DFT results

## tetragonal MgCrMoO₄ [P4₁22]
r2SCAN+U results
calculated Eg: 2.66 eV

## cubic Sc₂TcSi [Fm-3m]
linear response in PBEsol results
EPC constant λ: 0.37